{"formula": "(111) L12 VPd₃ surface", "case": "11.1 Å thick layer", "xc": "r2SCAN", "remark": "doubtful", "density of states within about 0.2 eV of the Fermi energy [states/eV per atom]": 0.841}
{"formula": "ScIrAu₂", "sg": "#123", "case": "La_Sc, site fraction 1/8", "xc": "HSE06", "density of states within about 0.4 eV of the Fermi energy [states/eV per atom]": 0.141}